ωB97X-D3(BJ) run on gaseous Co(CH3NC(CH3)NCH2)(Me-amd), Me-amd: N,N'-dimethylacetamidinate (remark: spin-contaminated) finished: permanent dipole moment = 1.82 D
GGA-PBEsol run on Nb diffusion along the Σ5 (210)[001] symmetric tilt grain boundary in fcc Ir (remark: the same calculation in r2SCAN missed its lab check) finished: E_seg relative to the most stable bulk Ir site (negative = bound) = -0.27 eV